## Br4CdCl2IrRb in C2, monoclinic, (100) biaxial strain, ε∥ = +3.6%, ε⊥ = 0
optB88-vdW results
energy relative to the unstrained cell: 10.01 meV/atom
mean in-plane stress, positive in tension: 1.236 GPa

## ordered Cs0.5K0.5HS in Pm, monoclinic, -2% (100) biaxial strain
r2SCAN results
calculated band gap: 3.58 eV

## Cu5Fe4 in I4/mmm, tetragonal
PBEsol results
bulk modulus: 175 GPa

## AgSe4SiTl in I-4, tetragonal
PBEsol results
elastic constant C13: 24.51 GPa
elastic constant C33: 44.02 GPa
elastic constant C44: 20.99 GPa
Poisson's ratio (Hill average): 0.277
longitudinal speed of sound in a polycrystal: 3.030 km/s
transverse speed of sound in a polycrystal: 1.684 km/s

## ordered Ba0.25Ca0.75Te in Cmmm, orthorhombic
PBEsol results
energy of formation: -1.66 eV per atom

## CaLuS2 in P6_3/mmc, hexagonal
r2SCAN results
density of states within about 0.2 eV of the Fermi level: 0.331 states/eV per atom

## KO2Sc in P6_3/mmc, hexagonal
B1WC results
calculated band gap: 5.26 eV

## LaLu3O6 in Pmn2_1, orthorhombic, +1% (100) biaxial strain
PBEsol results
energy relative to the unstrained cell: 2.174 meV/atom
mean in-plane stress, positive in tension: 2.720 GPa

## CsRbPb2I6 in Pmn21
PET-OMat-S+D3(BJ) (machine-learned potential) results
remark: without LO-TO splitting
top optical phonon: 119 cm⁻¹

## AlIn2N2Sb in P3m1, trigonal
r2SCAN results
volume: 19.1 Å³ per atom

## ordered ZnSn0.5Si0.5N2 in I-4, tetragonal, +1% (001) biaxial strain
r2SCAN+D3(BJ) results
energy relative to the unstrained cell: 1.579 meV/atom
mean in-plane stress, positive in tension: 2.147 GPa

## Cl2Na in I4/mmm, tetragonal
PBEsol+D3(BJ) results
lowest optical phonon at the zone centre (negative if imaginary): 34.36 cm⁻¹

## AgBPt2 in Cmmm, orthorhombic
r2SCAN results
density: 14.35 g/cm³
mean distance to the nearest neighbour: 2.148 Å
lattice constant a: 4.853 Å
lattice constant b: 8.121 Å
lattice constant c: 2.987 Å
mean distance from the Ag site to its first shell of neighbours: 2.427 Å

## In2NSb in R3m, rhombohedral
HSE03 results
remark: doubtful
density of states within about 0.2 eV of the Fermi level: 0.241 states/eV per atom
mean Fermi velocity: 5.004 10⁵ m/s

## KLi2PS4 in I-42m
optB86b-vdW results
calculated band gap: 2.43 eV

## HfMgNi2 in Immm, orthorhombic
HISS results
volume: 14.6 Å³ per atom